Calculated properties

[r2SCAN meta-GGA] Zr6Ga2Al [P-62m]: g(EF) = 0.72 per eV per atom
[r2SCAN meta-GGA] Ca2ZrF8 [I-42m, tetragonal]: average Bader charge of Ca = 1.71 e, average Bader charge of Zr = 2.91 e, average Bader charge of F = -0.79 e
[r2SCAN meta-GGA] Ti3Ni5 [P4/mmm, tetragonal]: formation energy per atom = -0.4 eV per atom
[r2SCAN+U+rVV10] Ni(H3PO4)2(H2PO4)2 [P-1, triclinic]: width of the fully spin-polarized energy window below the VBM = 0.04 eV, onset of opposite-spin states above the bottom of the conduction band = 1.24 eV
[r2SCAN meta-GGA] Sr3RhN3 [P63/m]: average Bader charge of Sr = 1.40 e, average Bader charge of Rh = 0.34 e, average Bader charge of N = -1.51 e
[r2SCAN+U] Ba4YCo3O12 [Cm, monoclinic]: 300 K effective density of valence-band states NV = 2.4e+20 cm^-3, energy offset ΔE to the next same-spin valence band = 0.09 eV, energy spacing ΔE between the α- and β-spin valence-band tops = 0.23 eV
[r2SCAN+rVV10] KCuZrTeS2 [Cmcm, orthorhombic]: R(450 nm) = 39 %, R(550 nm) = 31 %, R(633 nm) = 36 %, R(650 nm) = 36 %
[r2SCAN+SOC] Na2La2Ti3O10 [I4/mmm, tetragonal]: electronic band gap at the r2SCAN+SOC level = 2.59 eV; vs expt.: band gap 3.5 eV (powder)